According to HSE06 on r2SCAN geometries, ZnO:V (P63mc, [V] = 1.2×10²¹ cm⁻³, 2.78% of Zn sites) (neutral dopants in a periodic supercell, undoped r2SCAN lattice parameters, without SOC) (remark: not checked against measurements; unreliable, as the coarse k-mesh may polarize the carriers falsely) has a VBM spin splitting (minority − majority) of 0.015 eV and an Ec(minority spin) − Ec(majority spin) of 0.102 eV.